clean (110) surface of tantalum, surface Ta atom (bonded to 10 Ta, and to Cl of the adsorbate; level with the adsorbate-free surface's top heavy atom; one of 2 alike) beside the adsorbed product of the step AlCl3 → AlCl2* + Cl*, θ = 0.81 nm⁻² | PBEsol ΔSCF on r2SCAN+rVV10 geometries (remark: its lab check passed, but had no case like this; the product may have lower forms) | Ta 4f7/2 BE (vs. E$_F$, one-point calibration to experiment): 22.06 eV | ΔBE(Ta 4f7/2) vs. the substrate peak: 0.49 eV
bare cubic TaN(100), distorted, surface Ta atom (bonded to 5 N, and to C of the adsorbate; 0.6 Å below the adsorbate-free surface's top heavy atom; one of 2 alike) beside intact adsorbed thiophene, coverage 0.65 per nm² | PBEsol ΔSCF on r2SCAN+rVV10 geometries (remark: its lab check passed, but had no case like this; the thin slab distorts; the surface is metastable, as it has a lower form; the slab is probably too thin, so it may be 0.4 eV off; its calibration, in a metal, may not carry over) | Ta 4f7/2 BE (vs. E$_F$, one-point calibration to experiment): 23.66 eV